Simulation summary

- Cr3Si-type AsV3: HSE06 computed gap between filled and empty levels 0.000 eV
- BiGa2Sb (space group P-4m2, tetragonal), neutral gallium antisite on the antimony site, 32-atom simulation cell: SOGGA computed gap between filled and empty levels 0.000 eV